Calculated properties

uranyl selenite (10-1) [P21/m, #11], top layer Se (out of O2Se), then 2 O, 2 O (out of O2Se) and O, from the bulk band edges
functional: HSE06 hybrid DFT
EA: 3.9 eV

zavaritskite (BiOF) [P4/nmm], (001) surface, ending in F over Bi, from the bulk band edges
functional: HSE06 hybrid DFT
EA: 2.9 eV

ilmenite-type magnesium metastannate (01-12) [R-3, #148], top layer 2 O, then MgSn, from the bulk band edges
functional: HSE06 hybrid DFT
EA: 3.1 eV

Pt2 S4 Sr1 (100) [P21/m, #11], top layer S, then S and 2 Pt, from the bulk band edges
functional: HSE06 hybrid DFT
EA: 4.3 eV

Cu2Al2Te3S [C2], (001) surface, ending in Cu over Te, from the bulk band edges
functional: r²SCAN+rVV10
EA: 3.5 eV

Cr5 K1 S8 (91-1) [C2/m, #12], top layer CrS3 (out of Cr5 K1 S8), then KCr4S5 (out of Cr5 K1 S8) and Cr5 K1 S8, from the bulk band edges
functional: r2SCAN meta-GGA
EA: 4.2 eV

nickel(II) oxide (110) [Fm-3m, #225], top layer NiO, then NiO, from the bulk band edges
functional: r²SCAN+U
EA: 2.3 eV
measured: NiO (Fm-3m): electron affinity = 1.8 eV (given as conduction band level)

Cu1 Er3 S7 Sn1 (10-10) [P63, #173], top layer S, then S and Er, from the bulk band edges
functional: r2SCAN meta-GGA
remark: 4f levels left out
EA: 4.0 eV

double perovskite La2ZnIrO6 (010), top layer 2 O, then La, from the bulk band edges
functional: r2SCAN meta-GGA
EA: 4.6 eV

CdZnSi2As4 [I-4], (110) surface, ending in CdSiAs2 over As, from the bulk band edges
functional: r2SCAN meta-GGA
EA: 3.9 eV

La2 Mn2 O3 Se2 (101) [I4/mmm, #139], top layer La, then O, from the bulk band edges
functional: HSE06 hybrid DFT
EA: 1.0 eV

FeTa2O6 [P42/mnm], (110) surface, ending in 2 O over O, from the bulk band edges
functional: r²SCAN+U
EA: 4.4 eV

meyerhofferite (CaB3O3(OH)5·H2O), (010)-oriented surface, top layer H, then O2H, from the bulk band edges
functional: r²SCAN+rVV10
EA: 1.1 eV

ordered CdSn0.5Si0.5As2 (110) [I-4, #82], top layer CdSiAs2, then As, from the bulk band edges
functional: r²SCAN+rVV10
EA: 4.7 eV

potassium oxopentachlororhenate(V) [Pnma, #62], (011)-oriented surface, top layer KCl, then Cl and O, from the bulk band edges
functional: r²SCAN+rVV10
EA: 4.1 eV

Bi1 Ca1 F1 S2 (112) [P4/nmm, #129], top layer S (out of CaS), then Bi, half a plane of F, S, Ca (out of CaS) and CaS, from the bulk band edges
functional: HSE06 hybrid DFT
EA: 4.0 eV